{"formula": "PbBiTcO₇", "sg": "P3̄", "case": "(0001) slab", "xc": "band alignment in G0W0 (on r2SCAN's bands)", "G₀W₀ ionisation potential (IP) [eV]": 8.78, "depth of the G0W0 conduction band minimum below the vacuum level at the most stable surface [eV]": 5.22}
{"formula": "ordered BeTe₀.₅Se₀.₅", "sg": "R3m", "case": "(112̄0) slab", "xc": "band alignment in G0W0 (on r2SCAN's bands)", "G₀W₀ ionisation potential (IP) [eV]": 6.32, "depth of the G0W0 conduction band minimum below the vacuum level at the most stable surface [eV]": 3.22}